Computed values

Titanium at the manganese position in CrB-type manganese monoboride (sublattice concentration 1/12) was studied in r2SCAN+rVV10, where its average DOS within approximately ±0.4 eV of the Fermi level equals 0.371 states/eV per atom, its spin polarisation near the Fermi level equals 14.63 %, its net spin magnetisation per cell equals 22.01 μB and its largest atomic spin magnetic moment equals 2.242 μB.

Magnesium at the zinc position (next to 2 Pd and 10 Zn) in PdZn8 (I4/mmm) (sublattice concentration 1/24) was studied in WC, where its average DOS within approximately ±0.4 eV of the Fermi level equals 0.267 states/eV per atom.

Lu substituting for Ti (11-fold site) in Ti2Sn (P63/mmc) (4.17% Lu) was studied in r2SCAN+SOC (remark: doubtful: the average over energy may be far from the value at the Fermi level itself, and can even change the other way), where its average DOS within approximately ±0.4 eV of the Fermi level equals 0.816 states/eV per atom.

VMo3 (Fm-3m) was studied in HSE06 hybrid DFT, where its average DOS within approximately ±0.4 eV of the Fermi level equals 0.413 states/eV per atom.

Within GGA-PBEsol, Ti2RuSi2 (P4/mbm) is found to have an average DOS within approximately ±0.4 eV of the Fermi level of 0.692 states/eV per atom.

Iron at the vanadium position (4-fold site) in V3C2 (Cmcm) (sublattice concentration 1/18) was studied in vdW-DF3-opt1, where its average DOS within approximately ±0.4 eV of the Fermi level equals 0.596 states/eV per atom.

Within r2SCAN meta-GGA, lead at the silver position in Ba4AgIn (P4/mmm) (sublattice concentration 1/4) is found to have an average DOS within approximately ±0.4 eV of the Fermi level of 0.886 states/eV per atom.

Neutral hydrogen at an interstitial site in HfTaC2 (R-3m) (28-site supercell) was studied in GGA-PBEsol, where its average DOS within approximately ±0.4 eV of the Fermi level equals 0.264 states/eV per atom.

Co2Pd4Ni5 (C2/m) was studied in optPBE-vdW, where its average DOS within approximately ±0.4 eV of the Fermi level equals 1.292 states/eV per atom, its spin polarisation near the Fermi level equals -65.00 % and its largest atomic spin magnetic moment equals 1.856 μB.

Within r2SCAN meta-GGA, a neutral missing aluminum atom (next to 12 Ti) in Ti8Al3 (C2/m) (33-site supercell) is found to have an average DOS within approximately ±0.4 eV of the Fermi level of 1.048 states/eV per atom.

Within SCAN, NbFe (Pm-3m) is found to have an average DOS within approximately ±0.4 eV of the Fermi level of 0.818 states/eV per atom, a spin polarisation near the Fermi level of 39.30 % and a largest atomic spin magnetic moment of 1.865 μB.

Within GAM, palladium at the copper position in MgTiCu4In2 (P4/mmm) (sublattice concentration 1/16) is found to have an average DOS within approximately ±0.4 eV of the Fermi level of 0.372 states/eV per atom.

A neutral Al vacancy (next to 10 Al and 1 Mn) in MnCoAl12 (Amm2) (42-atom cell) was studied in SG4, where its average DOS within approximately ±0.4 eV of the Fermi level equals 0.334 states/eV per atom.

Within GGA-PBEsol, TiTaNi2Al4 (Pmm2) is found to have an average DOS within approximately ±0.4 eV of the Fermi level of 0.718 states/eV per atom, a G_H of 49.88 GPa, a modulus of elasticity (Hill average) of 134.4 GPa, a Poisson's ratio ν_H in the Hill approximation of 0.347, a polycrystalline P-wave velocity of 5.661 km s⁻¹ and a transverse sound velocity v_t of the polycrystalline aggregate of 2.739 km s⁻¹.

Within r2SCAN meta-GGA, a neutral missing aluminum atom (site 2 of 6) in Ru3NiAl6 (Amm2) (30-site supercell) (remark: doubtful: the average over energy may be far from the value at the Fermi level itself, and can even change the other way) is found to have an average DOS within approximately ±0.4 eV of the Fermi level of 0.339 states/eV per atom.

Within HSE06 hybrid DFT, a neutral missing lanthanum atom (next to 2 Al, 2 Bi and 8 La) in La6AlBi (P4/mmm) (32-site supercell) is found to have an average DOS within approximately ±0.4 eV of the Fermi level of 1.003 states/eV per atom.

Within HSE06 hybrid DFT, As substituting for Ge in L12 Ni3Ge (Pm-3m) (12.5% As) (remark: doubtful: the average over energy may be far from the value at the Fermi level itself, and can even change the other way) is found to have an average DOS within approximately ±0.4 eV of the Fermi level of 0.333 states/eV per atom.

Platinum at the copper position in Ni3Cu2Ga (P-3m1) (sublattice concentration 1/12) was studied in BEEF-vdW, where its average DOS within approximately ±0.4 eV of the Fermi level equals 0.524 states/eV per atom.

Within GGA-PBEsol, bismuth at the scandium position in Sc2Zr3N4 (P-3m1) (sublattice concentration 1/8) is found to have an average DOS within approximately ±0.4 eV of the Fermi level of 0.391 states/eV per atom.

A neutral missing arsenic atom in As2Te5 (C2/m) (35-site supercell) was studied in HSE06+D3(BJ), where its average DOS within approximately ±0.4 eV of the Fermi level equals 0.269 states/eV per atom.

Neutral oxygen at an interstitial site in Nb4V2CN5 (P3m1) (48-site supercell) was studied in HSE06 hybrid DFT, where its average DOS within approximately ±0.4 eV of the Fermi level equals 0.215 states/eV per atom.

Within HSE06 hybrid DFT, nitrogen at the oxygen position (next to 2 Ti and 1 W) in WTiO4 (I-4m2) (5% N doping) (remark: doubtful: the cells may differ in a second way, such as a distortion that only some of them made, so their differences needn't come from the stated change) is found to have an average DOS within approximately ±0.4 eV of the Fermi level of 0.153 states/eV per atom.

Mg2Cu3Ge (R-3m) was studied in r2SCAN meta-GGA, where its average DOS within approximately ±0.4 eV of the Fermi level equals 0.249 states/eV per atom.

A neutral calcium self-interstitial in Ca2Ag4Al5 (Fmmm) (33-site supercell) was studied in vdW-DF2, where its average DOS within approximately ±0.4 eV of the Fermi level equals 0.365 states/eV per atom.

A neutral B interstitial in CaYIr4 (F-43m) (24-atom cell) was studied in r2SCAN meta-GGA, where its average DOS within approximately ±0.4 eV of the Fermi level equals 0.657 states/eV per atom.

Within GGA-PBEsol, a neutral W vacancy (site 3 of 3) in W3Rh5 (Amm2) (32-atom cell) is found to have an average DOS within approximately ±0.4 eV of the Fermi level of 0.793 states/eV per atom.

Within optB86b-vdW, indium at the tungsten position in WAl5 (P6322) (sublattice concentration 1/8) is found to have an average DOS within approximately ±0.4 eV of the Fermi level of 0.288 states/eV per atom.

A neutral Nb interstitial in Ti3NbN (Pm-3m) (35-atom cell) was studied in HSE06 hybrid DFT, where its average DOS within approximately ±0.4 eV of the Fermi level equals 0.514 states/eV per atom.

A neutral nickel antisite on the aluminum site (next to 6 Al, 6 Ni and 2 Rh) in RhNi4CuAl6 (Amm2) (24-site supercell) was studied in HSE06 hybrid DFT, where its average DOS within approximately ±0.4 eV of the Fermi level equals 0.303 states/eV per atom.

Cadmium at the tin position (site 1 of 3) in Ba2Pt3AgSn4 (P-4m2) (sublattice concentration 1/16) was studied in r2SCAN+SOC, where its average DOS within approximately ±0.4 eV of the Fermi level equals 0.496 states/eV per atom.

Within OFR2, Sc4AsPSe2 (P2/m) is found to have an average DOS within approximately ±0.4 eV of the Fermi level of 0.413 states/eV per atom.

Within HSEsol, TaTi3Mo2Pt2 (I4mm) is found to have an average DOS within approximately ±0.4 eV of the Fermi level of 0.447 states/eV per atom and a mixing energy relative to Ti2MoPt and Ta2MoPt in the P4/mmm structure of -24.19 meV per atom.